DFT results

interstitial hydrogen in amorphous indium gallium zinc oxide (In:Ga:Zn = 3:1:1) (realization no. 7 of the 168-atom cell, electron chemical potential at the CBM, atomic reference ½H2) was studied in r²SCAN (remark: a learned potential made the glass; not checked against measurements; the trap may ionise in a larger cell), where its formation energy at the energetically preferred site for a hydroxyl beside a pair of trapped electrons, net charge -1 equals 0.33 eV.